With PBE, we obtain for Ti$_{2}$LaKO$_{6}$ (100) (I$\bar{4}$2m) (5.5 Å slab) a surface energy of 0.61 J/m2.

With PET-OMat-S (machine-learned potential), we obtain for NiTeSe (11$\bar{2}$0) (P3m1) (9.3 Å slab) a surface energy of 0.60 J/m2.

With LDA, we obtain for the (11-20) surface of ZnGeN2 (R3m) (6.4 Å film) (remark: doubtful: it includes the strain energy of another functional's geometry) a surface energy of 1.47 J/m2.

With PBE, we obtain for Ni$_{2}$GeSi (100) (Pmn2$_{1}$) (8.5 Å slab) a surface energy of 1.60 J/m2.

Calculations on TaVO$_{4}$ (100) (Cmmm) (13.2 Å slab) with r²SCAN (remark: doubtful: it includes the strain energy of another functional's geometry) yield a surface energy of 1.22 J/m2.

Calculations on Zn$_{2}$MgO$_{3}$ (010) (Imm2) (19.4 Å slab) with revPBE (remark: doubtful: it includes the strain energy of another functional's geometry) yield a surface energy of 0.83 J/m2.

Calculations on the (110) surface of TiNbRu2 (P4/mmm) (6.5 Å film) with PBEsol yield a surface energy of 2.56 J/m2.

With PET-MAD-S 1.6 (machine-learned potential), we obtain for ZnMgSe$_{2}$ (11$\bar{2}$0) (P3m1) (6.2 Å slab) a surface energy of 0.47 J/m2.

With EAM (force field), we obtain for the (11-20) surface of PdNi (P-6m2) (6.6 Å film) a surface energy of 1.74 J/m2.

With PBE, we obtain for ZrCaNP (11$\bar{2}$0) (R3m) (7.1 Å slab) a surface energy of 0.89 J/m2.

With LDA, we obtain for ZnCu (11$\bar{2}$0) (R$\bar{3}$m) (3.9 Å slab) a surface energy of 1.68 J/m2.

Calculations on NbTiSi$_{2}$ (100) (Immm) (7.1 Å slab) with PBE yield a surface energy of 1.90 J/m2.

Calculations on PbSnSSe (11$\bar{2}$0) (P3m1) (8.1 Å slab) with LDA (remark: doubtful: it includes the strain energy of another functional's geometry) yield a surface energy of 0.40 J/m2.

With PBE, we obtain for PtAu (110) (P4/mmm) (9.9 Å slab) (remark: doubtful: it includes the strain energy of another functional's geometry) a surface energy of 1.27 J/m2.

With PBE, we obtain for hexagonal close-packed Y (11$\bar{2}$0) (7.2 Å slab) (remark: doubtful: it includes the strain energy of another functional's geometry) a surface energy of 0.98 J/m2.

When SrF2 (fluorite, Fm-3m) is measured, the surface energy is 0.42 J/m² (controlled cleavage). With PBEsol, we obtain for cubic SrF$_{2}$ (311) (10.6 Å slab) (remark: doubtful: it includes the strain energy of another functional's geometry) a surface energy of 0.83 J/m2.

Calculations on the (110) surface of rock-salt RbBr (Fm-3m) (9.9 Å film) with r2SCAN+D4 (remark: doubtful: it includes the strain energy of another functional's geometry) yield a surface energy of 0.25 J/m2.

Calculations on CoRh (11$\bar{2}$0) (P$\bar{6}$m2) (7.9 Å slab) with LDA (VWN) (remark: doubtful: it includes the strain energy of another functional's geometry) yield a surface energy of 2.99 J/m2.

Calculations on ilmenite-type TiZnO$_{3}$ (0001) (R$\bar{3}$) (9.4 Å slab) with SevenNet-l3i5 (machine-learned potential) yield a surface energy of 0.46 J/m2.

With PBEsol, we obtain for Al$_{12}$Mo (001) (Im$\bar{3}$) (3.8 Å slab) a surface energy of 1.38 J/m2.

Calculations on rutile SnO$_{2}$ (001) (P4$_{2}$/mnm) (6.5 Å slab) with MACE-MPA-0 (machine-learned potential) yield a surface energy of 1.67 J/m2.

Calculations on Ag$_{2}$Li (0001) (P$\bar{3}$m1) (6.8 Å slab) with PET-OMat-S (machine-learned potential) yield a surface energy of 0.53 J/m2.

Calculations on B20 NiSi (001) (P2$_{1}$3) (6.8 Å slab) with PBEsol (remark: doubtful: it includes the strain energy of another functional's geometry) yield a surface energy of 1.36 J/m2.

Calculations on Al$_{2}$CuTi (100) (Imm2) (6.8 Å slab) with PET-OMat-S (machine-learned potential) yield a surface energy of 1.47 J/m2.